decomposition of surface-bound CH3C(CH)OH to surface-bound CH3C(CH)O and hydrogen adatom on Ir(100)
functional: rev-vdW-DF2
remark: not checked against measurements
reaction energy (each species adsorbed separately): -0.66 eV